With transition-state theory on rev-vdW-DF2//r2SCAN+rVV10 (no better than guessing on published processes), we obtain for the initial uptake of (1-ethyl-1,4-cyclohexadiene)(ethylbenzene)ruthenium after the inhibitor bis(dimethylamino)dimethylsilane (100 Pa; a layer with a one-molecule gap in each cell wherever it stays) on bare (100) face of TiN vs. amorphous SiO2 with 4.1 OH per nm² (precursor gas at 10 Pa) (remark: this method missed its lab check on sticking probabilities; first steps on ideal surfaces, not a film's selectivity; one patch of a glass that a learned potential made; the limits are for a further step that takes 1 s or no time; the reference surface relaxed to a lower form; the slab has a lower form; this approach missed its lab check on selectivity; uptake on SiO2 is rough; uptake on TiN(100) is rough) a lower-bound estimate of the decadic logarithm of the uptake-rate ratio of TiN(100) to SiO2 at 150 °C of 8.5, a lower-bound estimate of the decadic logarithm of the uptake-rate ratio of TiN(100) to SiO2 at 250 °C of 7.0, an upper end of the estimated range of log10 of the TiN(100)-to-SiO2 uptake rate ratio at 150 °C of 13.0 and an upper end of the estimated range of log10 of the TiN(100)-to-SiO2 uptake rate ratio at 250 °C of 13.4.